DFT results

Calculations on the reaction Si-O + H2O → Si-OH + H-O of one molecule with one Si-O bond in amorphous-phase SiO₂ (at one 1.62 Å bond picked as typical, with the attacked Si bonded to 4 O, and the leaving O to 2 Si at an angle of 128° to the bond) with r2SCAN+rVV10 (remark: barely checked against measurements; a learned potential made the glass; probably about 0.2 eV too low, to judge by coupled cluster on molecules) yield a transition-state energy (relative to the free gas and the empty glass) of 1.12 eV and an activation barrier (from the molecule's lowest state beside the bond) of 1.53 eV.
With rev-vdW-DF2//r2SCAN+rVV10, we obtain for the reaction Hf(NMe2)4 → Hf(NMe2)3* + NMe2* (Hf(NMe2)4 = tetrakis(dimethylamido)hafnium) at a full inhibitor layer of ethanol (bound by EtOH → C2H5O* + ½ H2; 5.7 per nm²), less one molecule per cell, on clean (0001) facet of Ru (1.57 nm² cell) (remark: not checked against measurements; an unconfirmed saddle; the inhibitors move aside, over an unknown barrier) a transition-state energy (relative to the separated reactants) of 0.98 eV, an activation barrier (from the adsorbed state) of 1.25 eV and a shift of the transition-state energy by the inhibitor (inhibited less uninhibited surface, each at its best site) of 3.54 eV.
Calculations on the reaction Mo(cht)(CO)3 → C10H7MoO3* + H* (by C-H scission; Mo(cht)(CO)3 = tricarbonyl(cycloheptatriene)molybdenum) at a full inhibitor layer of acetic acid (bound by AcOH → C2H3O2* + ½ H2; 7.4 per nm²), less one molecule per cell, on clean (110) facet of W (1.48 nm² cell) with rev-vdW-DF2//r2SCAN+rVV10 (remark: not checked against measurements; a lower path may exist) yield a transition-state energy (relative to the separated reactants) of 2.90 eV, an activation barrier (from the adsorbed state) of 3.35 eV and a shift of the transition-state energy by the inhibitor (inhibited less uninhibited surface, each at its best site) of 8.15 eV.